Mg-In compound Mg7In [C2/m], neutral In-on-Mg antisite (next to 2 In and 10 Mg), 32-atom supercell, Mg-rich conditions by r2SCAN -> formation energy E_f 0.1 eV
lanthanum cobalt copper carbide (La2CoCuC) [P4/mmm], neutral Co-on-C antisite, 30-atom supercell, referenced to the pure elements by r2SCAN -> formation energy E_f 2.7 eV
ordered CdSe0.875Te0.125 [Pm], neutral Se self-interstitial, 32-atom supercell, referenced to the pure elements by PBEsol -> formation energy E_f 1.3 eV
Mg6YTi [P4/mmm], neutral Ti vacancy, 32-atom cell, from the pure elements by SevenNet-l3i5 (machine-learned potential) -> formation energy E_f 0.4 eV